formula, space group, system, theory, lattice strain perpendicular to the (0001) planes [%]
gallium aluminum arsenide (GaAlAs₂), R3m, "biaxial ε∥ = -1.6%, (0001) plane", PBEsol, 0.828